Calculated properties

Formula & Symmetry & Case & Theory & Remark & Result \\
\hline
hexagonal GaN & - & interstitial H (H$_{\mathrm{i}}$), charge 0, spin 1/2, about C3v symmetry, nucleus: Ga with 4 N at 1.95 Å, 3.97 Å from the atom with the most spin, mean of 3 alike & DD-PBE0 on HSE06 geometries & this charge is never the stable one & nuclear quadrupole coupling constant (NQCC) of gallium-69 1.70 MHz; Voronoi spin population of the atom 0.002 electrons \\
InGaZnO$_4$ & P2/m, no. 10 & N–vacancy defect pair (N$_{\mathrm{O}}$–V$_{\mathrm{O}}$), Ga and Zn ordered in rows, charge 0, spin 1/2, on the O site with 2 Ga and 2 Zn at a mean 1.99 Å and the O site with 2 Ga and 2 Zn at a mean 2.03 Å, about C1 symmetry, nucleus: Ga with 4 O at 1.90 to 2.07 Å, with the most spin & HSE06 & this charge is never the stable one & nuclear quadrupole coupling constant (NQCC) of gallium-69 26.5 MHz; EFG asymmetry parameter η 0.04; Voronoi spin population of the atom 0.313 electrons; net s-electron spin within the atom's projector augmented-wave sphere 0.079 electrons; p-projected spin magnetization within the atom's PAW sphere 0.073 electrons; d contribution to the site's PAW-sphere spin magnetisation 0.011 electrons \\
β-Ga2O3 & C2/m & N on O's site, charge 0, spin 1/2, on the O site with 3 Ga at a mean 1.87 Å, about Cs symmetry, nucleus: Ga with 5 O at 1.95 to 2.11 Å and 1 N at 1.96 Å, 1.96 Å from the atom with the most spin & HSE06 & - & nuclear quadrupole coupling constant (NQCC) of gallium-69 -23.4 MHz; EFG asymmetry parameter η 0.81; Voronoi spin population of the atom -0.004 electrons; net s-electron spin within the atom's projector augmented-wave sphere -0.006 electrons; p-projected spin magnetization within the atom's PAW sphere -0.008 electrons; d contribution to the site's PAW-sphere spin magnetisation 0.004 electrons \\